Calculated properties

ScSe (Cmcm)
functional: r²SCAN+rVV10
reflectivity for light of wavelength 450 nm: 16 %
reflectivity for light of wavelength 550 nm: 31 %
reflectivity for light of wavelength 633 nm: 47 %
reflectivity for light of wavelength 650 nm: 49 %

Ir3TaMg2 (Cmmm)
functional: r²SCAN
stiffness coefficient c44: 121 GPa
stiffness coefficient c55: 121 GPa
stiffness coefficient c66: 60.6 GPa

Mg2SbN (R-3m)
functional: r²SCAN
stiffness coefficient c11: 206 GPa
stiffness coefficient c12: 59.5 GPa
stiffness coefficient c13: 13.6 GPa
stiffness coefficient c33: 154 GPa
stiffness coefficient c44: 16.9 GPa
stiffness coefficient c14: -9.0 GPa

Ba2MgAu4Si3 (P-4m2)
functional: r²SCAN
stiffness coefficient c11: 125 GPa
stiffness coefficient c12: 46.2 GPa
stiffness coefficient c13: 62.6 GPa
stiffness coefficient c33: 108 GPa
stiffness coefficient c44: 43.6 GPa
stiffness coefficient c66: 26.9 GPa